DFT results

We ran HSE06 + spin-orbit coupling on Hf2Pt2InSb (space group I-42d, tetragonal) and found that its thermopower S (undoped, T = 600 K) is -30 uV/K and its thermopower S (undoped, T = 900 K) is -52 uV/K.
When Sr2ZnAs2 (space group Cmc21) is calculated with HSE06 + spin-orbit coupling, the thermopower S (undoped, T = 600 K) is -466 uV/K and the thermopower S (undoped, T = 900 K) is -312 uV/K.
When MoAl3 (space group C2/m, monoclinic) is calculated with r²SCAN + spin-orbit coupling (remark: The undoped crystal's own electrons and holes change the coefficient by 10 μV/K or more up to 10²⁰ per cm³ at 300 K, up to 10²¹ at 600 K and up to 10²¹ at 900 K, and the second set's often at heavier doping and lower temperature too. Those values, of which some even have their sign reversed, hang on the overlap, and on giving electrons and holes the same relaxation time. HSE06 gives these bands a gap of 0.09 eV), the S (undoped, highest-σ direction, 300 K) is -54 uV/K, the S (undoped, highest-σ direction, 600 K) is -69 uV/K, the S (undoped, highest-σ direction, 900 K) is -98 uV/K, the S (undoped, second-best conducting axis, 300 K) is -40 uV/K, the S (undoped, second-best conducting axis, 600 K) is -83 uV/K and the S (undoped, second-best conducting axis, 900 K) is -118 uV/K.
When Al2CS (space group P-4m2, tetragonal) is calculated with r²SCAN + spin-orbit coupling (remark: The undoped crystal's own electrons and holes change the coefficient by 10 μV/K or more up to 10¹⁸ per cm³ at 900 K, and the second set's often at heavier doping and lower temperature too. Those values hang on the gap, and on giving electrons and holes the same relaxation time. r2SCAN usually makes a gap too narrow. HSE06 gives these bands a gap of 1.18 eV), the thermopower S (undoped, T = 600 K) is -358 uV/K and the thermopower S (undoped, T = 900 K) is -234 uV/K.
We ran r²SCAN + spin-orbit coupling on CsAu(NH3) (space group C2/c, monoclinic) (remark: The undoped crystal's own electrons and holes change the coefficient by 10 μV/K or more up to 10¹⁸ per cm³ at 900 K, and the second set's often at heavier doping and lower temperature too. Those values hang on the gap, and on giving electrons and holes the same relaxation time. r2SCAN usually makes a gap too narrow. HSE06 gives these bands a gap of 1.08 eV) and found that its thermopower S (undoped, T = 600 K) is -96 uV/K and its thermopower S (undoped, T = 900 K) is -94 uV/K.
We ran HSE06 + spin-orbit coupling on La2Ag2O2TeSe (space group P4mm, tetragonal) and found that its thermopower S (undoped, T = 900 K) is -385 uV/K.
We ran HSE06 + spin-orbit coupling on CuScSeS (space group C2/m) and found that its thermopower S (undoped, T = 900 K) is 218 uV/K.
When HgCdSe2 (space group Pmn21) is calculated with HSE06 + spin-orbit coupling, the thermopower S (undoped, T = 300 K) is -795 uV/K, the thermopower S (undoped, T = 600 K) is -405 uV/K and the thermopower S (undoped, T = 900 K) is -271 uV/K.
We ran r²SCAN + spin-orbit coupling on AlSb (space group P42/mnm, tetragonal) (remark: The undoped crystal's own electrons and holes change the coefficient by 10 μV/K or more up to 10¹⁸ per cm³ at 900 K, and the second set's often at heavier doping and lower temperature too. Those values hang on the gap, and on giving electrons and holes the same relaxation time. r2SCAN usually makes a gap too narrow. HSE06 gives these bands a gap of 1.12 eV) and found that its thermopower S (undoped, T = 600 K) is -324 uV/K and its thermopower S (undoped, T = 900 K) is -238 uV/K.
We ran r²SCAN + spin-orbit coupling on YBi2O4Br (space group P4/mmm, tetragonal) and found that its intrinsic a-axis thermopower at 900 K is -607 uV/K and its thermoelectric power of the undoped crystal parallel to the c axis at 900 K is -158 uV/K.
We ran HSE06 + spin-orbit coupling on TaSe3 (space group P21/m, monoclinic) and found that its thermopower S (undoped, T = 300 K) is 39 uV/K, its thermopower S (undoped, T = 600 K) is 17 uV/K and its thermopower S (undoped, T = 900 K) is 2 uV/K.
When BaZnPF (space group P4/nmm, tetragonal) is calculated with HSE06 + spin-orbit coupling, the thermopower S (undoped, T = 600 K) is -434 uV/K and the thermopower S (undoped, T = 900 K) is -266 uV/K.
When BaZnTiSe4 (space group P4/nbm) is calculated with r²SCAN + spin-orbit coupling, the thermopower S (undoped, T = 900 K) is 281 uV/K.
We ran r²SCAN + spin-orbit coupling on SrAuScTe3 (space group P21/m) (remark: The undoped crystal's own electrons and holes change the coefficient by 10 μV/K or more up to 10¹⁹ per cm³ at 600 K and up to 10¹⁹ at 900 K, and the second set's often at heavier doping and lower temperature too. Those values hang on the gap, and on giving electrons and holes the same relaxation time. r2SCAN usually makes a gap too narrow. HSE06 gives these bands a gap of 0.57 eV) and found that its thermopower S at 300 K (undoped, direction of third-highest electrical conductivity) is 118 uV/K, its thermopower S at 600 K (undoped, direction of third-highest electrical conductivity) is 63 uV/K and its thermopower S at 900 K (undoped, direction of third-highest electrical conductivity) is 42 uV/K.
When Ag3SbS4 (space group Pmn21, orthorhombic) is calculated with HSE06 + spin-orbit coupling, the intrinsic a-axis thermopower at 900 K is -421 uV/K, the b-axis Seebeck coefficient αb (undoped, T = 900 K) is -555 uV/K and the thermoelectric power of the undoped crystal parallel to the c axis at 900 K is -507 uV/K.
We ran r²SCAN + spin-orbit coupling on Li4Pt3Si (space group R32, rhombohedral) (remark: The undoped crystal's own electrons and holes change the coefficient by 10 μV/K or more up to 10²¹ per cm³ at 300 K, up to 10²¹ at 600 K and up to 10²¹ at 900 K, and the second set's often at heavier doping and lower temperature too. Those values hang on the overlap, and on giving electrons and holes the same relaxation time. HSE06 gives these bands no gap) and found that its intrinsic a-axis thermopower at 300 K is 0 uV/K, its intrinsic a-axis thermopower at 600 K is 2 uV/K, its intrinsic a-axis thermopower at 900 K is 2 uV/K, its thermoelectric power of the undoped crystal parallel to the c axis at 300 K is 0 uV/K, its thermoelectric power of the undoped crystal parallel to the c axis at 600 K is 1 uV/K and its thermoelectric power of the undoped crystal parallel to the c axis at 900 K is 3 uV/K.